| formula | symmetry | case | method | d_NN(P–Cd) at q = +1 [Å] | d_NN(P–Te) at q = 0 [Å] | d_NN(P–Cd) at q = -1 [Å] |
|---|---|---|---|---|---|---|
| Mg3CdTe4 | P-43m, No. 215 | interstitial P, an ordered alloy | DD-RSH-CAM | 2.51 | 2.40 | 2.50 |